First-principles data

Calculations on NaNdO2 (space group #141) with r2SCAN yield a rms displacement at 298 K (Na, c) of 0.220 Å, a rms displacement at 298 K (Na, perpendicular to c) of 0.092 Å, a rms displacement at 298 K (Nd, c) of 0.074 Å, a rms displacement at 298 K (Nd, perpendicular to c) of 0.070 Å, a rms displacement at 298 K (O, c) of 0.097 Å and a rms displacement at 298 K (O, perpendicular to c) of 0.084 Å.

With r²SCAN+rVV10, we obtain for C8H10O8P2U (space group #14) a rms displacement at 298 K (O, a) of 0.145 Å, a rms displacement at 298 K (O, b) of 0.150 Å and a rms displacement at 298 K (O, c) of 0.157 Å.

With r2SCAN, we obtain for NdMnSbO (space group #129) a rms displacement at 298 K (O, c) of 0.100 Å and a rms displacement at 298 K (O, perpendicular to c) of 0.077 Å.

With r2SCAN, we obtain for BaP3 (space group #12) a rms displacement at 298 K (Ba, a) of 0.094 Å, a rms displacement at 298 K (Ba, b) of 0.116 Å, a rms displacement at 298 K (Ba, c) of 0.109 Å, a rms displacement at 298 K (P, a) of 0.100 Å, a rms displacement at 298 K (P, b) of 0.096 Å and a rms displacement at 298 K (P, c) of 0.109 Å.

With r2SCAN, we obtain for TlBS2 (space group R-3m) a rms displacement at 298 K (Tl, c) of 0.194 Å, a rms displacement at 298 K (Tl, perpendicular to c) of 0.163 Å, a rms displacement at 298 K (B, c) of 0.121 Å, a rms displacement at 298 K (B, perpendicular to c) of 0.111 Å, a rms displacement at 298 K (S, c) of 0.125 Å and a rms displacement at 298 K (S, perpendicular to c) of 0.117 Å.

Calculations on CoInCrS3 (space group P21/m) with r2SCAN yield a rms displacement at 298 K (Cr, a) of 0.096 Å, a rms displacement at 298 K (Cr, b) of 0.080 Å, a rms displacement at 298 K (Cr, c) of 0.089 Å, a rms displacement at 298 K (S, a) of 0.101 Å, a rms displacement at 298 K (S, b) of 0.092 Å and a rms displacement at 298 K (S, c) of 0.099 Å.

Calculations on MgNi2AsO6 (space group #1) with r²SCAN+U yield a rms displacement at 298 K (As, a) of 0.051 Å, a rms displacement at 298 K (As, b) of 0.051 Å, a rms displacement at 298 K (As, c) of 0.053 Å, a rms displacement at 298 K (O, a) of 0.066 Å, a rms displacement at 298 K (O, b) of 0.066 Å and a rms displacement at 298 K (O, c) of 0.068 Å.

With r²SCAN+U, we obtain for CaNiP2O7 (space group #2) a rms displacement at 298 K (Ca, a) of 0.111 Å, a rms displacement at 298 K (Ca, b) of 0.093 Å, a rms displacement at 298 K (Ca, c) of 0.098 Å, a rms displacement at 298 K (Ni, a) of 0.074 Å, a rms displacement at 298 K (Ni, b) of 0.078 Å and a rms displacement at 298 K (Ni, c) of 0.080 Å.

Calculations on TiRhSi (space group Pnma) with r2SCAN yield a rms displacement at 298 K (Ti, a) of 0.069 Å, a rms displacement at 298 K (Ti, b) of 0.085 Å, a rms displacement at 298 K (Ti, c) of 0.072 Å, a rms displacement at 298 K (Rh, a) of 0.063 Å, a rms displacement at 298 K (Rh, b) of 0.060 Å and a rms displacement at 298 K (Rh, c) of 0.064 Å.

With r²SCAN+rVV10, we obtain for chromyl fluoride (CrO2F2) (space group #14) a rms displacement at 298 K (F, a) of 0.146 Å, a rms displacement at 298 K (F, b) of 0.135 Å and a rms displacement at 298 K (F, c) of 0.114 Å.

Calculations on erbium niobate (ErNbO4) (space group #15) with r2SCAN yield a rms displacement at 298 K (Er, a) of 0.065 Å, a rms displacement at 298 K (Er, b) of 0.063 Å, a rms displacement at 298 K (Er, c) of 0.066 Å, a rms displacement at 298 K (Nb, a) of 0.061 Å, a rms displacement at 298 K (Nb, b) of 0.067 Å and a rms displacement at 298 K (Nb, c) of 0.058 Å.

With r2SCAN, we obtain for post-perovskite CaRhO3 a rms displacement at 298 K (Ca, a) of 0.066 Å, a rms displacement at 298 K (Ca, b) of 0.077 Å, a rms displacement at 298 K (Ca, c) of 0.082 Å, a rms displacement at 298 K (Rh, a) of 0.049 Å, a rms displacement at 298 K (Rh, b) of 0.055 Å and a rms displacement at 298 K (Rh, c) of 0.053 Å.

With r²SCAN+rVV10, we obtain for ZrP2S7 (space group #70) a rms displacement at 298 K (S, a) of 0.129 Å, a rms displacement at 298 K (S, b) of 0.119 Å and a rms displacement at 298 K (S, c) of 0.108 Å.

Calculations on BaGdCuSe3 (space group #63) with r²SCAN+rVV10 yield a rms displacement at 298 K (Ba, a) of 0.087 Å, a rms displacement at 298 K (Ba, b) of 0.102 Å, a rms displacement at 298 K (Ba, c) of 0.135 Å, a rms displacement at 298 K (Gd, a) of 0.084 Å, a rms displacement at 298 K (Gd, b) of 0.099 Å and a rms displacement at 298 K (Gd, c) of 0.085 Å.

Calculations on CuUO4 (space group P21/c) with r2SCAN yield a rms displacement at 298 K (Cu, a) of 0.070 Å, a rms displacement at 298 K (Cu, b) of 0.081 Å, a rms displacement at 298 K (Cu, c) of 0.101 Å, a rms displacement at 298 K (U, a) of 0.062 Å, a rms displacement at 298 K (U, b) of 0.062 Å and a rms displacement at 298 K (U, c) of 0.065 Å.

With r2SCAN, we obtain for ScAl(BO3)2 (space group #148) a rms displacement at 298 K (O, c) of 0.075 Å and a rms displacement at 298 K (O, perpendicular to c) of 0.062 Å.